DFT results

* Au1 Cu1 Sn1 (F-43m): GGA-PBEsol density of states within about 0.2 eV of the Fermi level 0.371 states/eV per atom, mean Fermi velocity 11.09 10⁵ m/s, elastic constant C11 101.8 GPa, elastic constant C12 102.7 GPa, elastic constant C44 7.79 GPa, Drude plasma energy (mean over directions) 7.803 eV
* PbZn3Te2Se2 (Cmm2): r2SCAN meta-GGA electron effective mass 0.29 electron masses